ordered GeS0.25Te0.75 [Cm], neutral O interstitial defect, supercell size: 32 atoms, reference: pure elements by r2SCAN -> formation energy E_f -0.75 eV
YInZnS3 [Cmcm], neutral Zn on the In site, supercell size: 36 atoms, reference: pure elements by PET-OMat-S (machine-learned potential) (remark: doubtful: the cell's symmetry or starting geometry may have kept it from a lower structure) -> formation energy E_f 1.43 eV
TaAu2Cu [P4/mmm], neutral Ta on the Cu site, supercell size: 32 atoms, reference: pure elements by BEEF-vdW (remark: doubtful: it includes the strain energy of another functional's geometry) -> formation energy E_f 1.62 eV
GeSi11 [R3], neutral H interstitial defect, 48-atom cell, Si-rich growth conditions by mBEEF (remark: doubtful: it includes the strain energy of another functional's geometry) -> formation energy E_f 1.79 eV
La2Ni9Si [Cmmm], neutral La monovacancy, supercell size: 36 atoms, reference: pure elements by r2SCAN -> formation energy E_f 4.59 eV
Ga4AlP3Sb2 [Cm], neutral P vacancy (next to 1 Al and 3 Ga), 30-atom cell, from the pure elements by PBEsol -> formation energy E_f 3.12 eV
Ca3MnNiO6 [R-3c], neutral Ni on the Mn site, supercell size: 44 atoms, reference: pure elements by HSE06 (remark: not the ground state; doubtful: it includes the strain energy of another functional's geometry) -> formation energy E_f 2.82 eV
ordered In0.5Ga0.5As0.5Sb0.5 [Pmm2], neutral As on the Ga site (site 1 of 3), supercell size: 24 atoms, reference: pure elements by HSE06 (remark: doubtful: it includes the strain energy of another functional's geometry) -> formation energy E_f 1.85 eV